Calculated properties

According to r2SCAN meta-GGA, PtGe$_3$Se$_3$Te (P4/mmm, no. 123) (uniaxial strain ε = -2% along [110]) has a lattice parameter a of 5.573 Å, a lattice parameter c of 5.503 Å, a crystallographic density D$_x$ of 7.558 g/cm³, a mean distance to the closest neighbouring atom of 2.751 Å, a shortest Pt–neighbor distance in the first coordination shell of 2.751 Å and a d$_{max}$ from Pt to its first coordination shell of 2.787 Å.